1. TaGe2, (0001) film, about 9 Å thick: BLYP E_vac − EF 3.99 eV
2. PtTiSi2 (1 0 0) surface (Pmn21), d_slab = 8.0 Å: DFT-LDA E_vac − EF 4.63 eV
3. CuNiHf2 (0 1 0) surface (Amm2), d_slab = 9.7 Å: WC E_vac − EF 3.77 eV
4. δ′-Ti2N (0 0 1) surface, d_slab = 4.4 Å: optB86b-vdW E_vac − EF 3.47 eV
5. CaAg (Cmcm), (100) surface, 8.2 Å film: r2SCAN meta-GGA E_vac − EF 2.85 eV
6. ScSbSeTe2, Pb_Sb center in a sheet, 1 in every 7 substituted: r2SCAN meta-GGA (remark: doubtful) E_vac − EF 5.30 eV
7. TiSi (0 1 0) surface (Cmmm), d_slab = 4.1 Å: DFT (PBE) E_vac − EF 3.62 eV
8. Cu2Co (1 1 0) surface (I4/mmm), d_slab = 6.9 Å: DFT (PBEsol) E_vac − EF 4.70 eV